Computed values

a mean-field microkinetic model on r²SCAN+rVV10//rev-vdW-DF2 (worse than guessing on published processes) gives three-step thermal ALD of iridium on the Ir(211) surface with an IrCp(COD)–O₃–H₂ pulse sequence (doses: 10 Pa for 2 s then 100 Pa for 10 s then 100 Pa for 10 s, with 5 s purges, cod: 1,5-cyclooctadiene) (remark: this model missed its lab check; every site acts as a step edge in the model; the precursor already loosens a ligand as it lands; the model has no sink for the precursor's carbon, so any that stays limits growth; no growth of Ir; that may be false, as this functional puts deposition too far uphill) a net Ir growth per cycle (100 °C) of 0.00 atoms/nm² and a net Ir growth per cycle (200 °C) of 0.00 atoms/nm².